First-principles data

crystal, symmetry, case, experiment, functional, result
HgZnSn₂Sb₄, "C2, #5", -, -, DFT-r2SCAN, unit cell dimension a 9.093 Å; lattice parameter b 12.86 Å; c-axis length 6.430 Å; density ρ 6.185 g cm⁻³; average nearest-neighbor distance ⟨d_NN⟩ 2.723 Å
MgZn5S3Te3, P3m1, -, -, DFT-PBEsol, unit cell dimension a 4.086 Å; c-axis length 19.94 Å; density ρ 4.780 g cm⁻³; average nearest-neighbor distance ⟨d_NN⟩ 2.454 Å; minimum distance from Zn to its nearest neighbors 2.311 Å; longest Zn–neighbour distance in the first coordination sphere 2.635 Å
O, "P4₂/mnm, #136", at 2 GPa, "O2 (solid, Pm-3n) at ambient pressure: density = 1.359 g/cm³ (54.36 K, solid at melting point)", HSE06+D3, unit cell dimension a 4.266 Å; c-axis length 3.320 Å; density ρ 1.759 g cm⁻³; average nearest-neighbor distance ⟨d_NN⟩ 1.207 Å; minimum distance from O to its nearest neighbors 1.207 Å; longest O–neighbour distance in the first coordination sphere 1.207 Å
ZrTiFe2Ir2Ga2, P-4m2, -, -, DFT-PBEsol, unit cell dimension a 4.269 Å; c-axis length 6.072 Å; density ρ 11.62 g cm⁻³; average nearest-neighbor distance ⟨d_NN⟩ 2.600 Å
YZn₄Ga₂, "Cmmm, #65", at 5 GPa, -, DFT-r2SCAN, unit cell dimension a 3.991 Å; lattice parameter b 14.22 Å; c-axis length 3.955 Å; density ρ 7.247 g cm⁻³; average nearest-neighbor distance ⟨d_NN⟩ 2.537 Å; average nearest-neighbor distance at the 16-coordinate Y site 3.195 Å
OCl₂, "I4₁/amd, #141", at 1 GPa, -, HSE06+D3, unit cell dimension a 7.572 Å; c-axis length 9.291 Å; density ρ 2.167 g cm⁻³; average nearest-neighbor distance ⟨d_NN⟩ 1.680 Å; minimum distance from O to its nearest neighbors 1.680 Å; longest O–neighbour distance in the first coordination sphere 1.680 Å
Pd₅SnPb, "P4/mmm, #123", -, -, DFT-r2SCAN, unit cell dimension a 4.050 Å; c-axis length 7.651 Å; density ρ 11.35 g cm⁻³; average nearest-neighbor distance ⟨d_NN⟩ 2.780 Å; minimum distance from Pb to its nearest neighbors 2.772 Å; longest Pb–neighbour distance in the first coordination sphere 2.772 Å
α-Ta₂C, "P-3m1, #164", -, "a = 3.091 Å (α, hexagonal), density = 15.1 g/cm³ (298 K)", DFT-r2SCAN, unit cell dimension a 3.114 Å; c-axis length 4.945 Å; density ρ 14.95 g cm⁻³; average nearest-neighbor distance ⟨d_NN⟩ 2.192 Å
W₄IrPt₃, "Fmm2, #42", +0.8% uniaxial strain along [010], -, DFT-r2SCAN, unit cell dimension a 5.488 Å; lattice parameter b 9.033 Å; c-axis length 9.850 Å; density ρ 20.58 g cm⁻³; average nearest-neighbor distance ⟨d_NN⟩ 2.743 Å; minimum distance from W to its nearest neighbors 2.740 Å
CoGaGe, "Pnma, #62", -2.25% biaxial strain in the (001) plane, -, DFT-r2SCAN, unit cell dimension a 7.594 Å; lattice parameter b 3.889 Å; c-axis length 5.693 Å; density ρ 7.952 g cm⁻³; average nearest-neighbor distance ⟨d_NN⟩ 2.354 Å; minimum distance from Co to its nearest neighbors 2.341 Å
V₂Ni₃, "Cmcm, #63", -, -, DFT-r2SCAN, unit cell dimension a 12.74 Å; lattice parameter b 4.383 Å; c-axis length 4.117 Å; density ρ 8.032 g cm⁻³; average nearest-neighbor distance ⟨d_NN⟩ 2.445 Å
Zr₂TiRh₃, "Immm, #71", +4.5% uniaxial strain along [001], -, DFT-r2SCAN, unit cell dimension a 3.170 Å; lattice parameter b 4.251 Å; c-axis length 15.41 Å; density ρ 8.616 g cm⁻³; average nearest-neighbor distance ⟨d_NN⟩ 2.668 Å; minimum distance from Ti to its nearest neighbors 2.647 Å